Computed values

orthorhombic gadolinium molybdenum oxide Gd$_{3}$MoO$_{7}$ (P2$_{1}$2$_{1}$2$_{1}$) by HSE06 → calculated minimum direct band gap 2.16 eV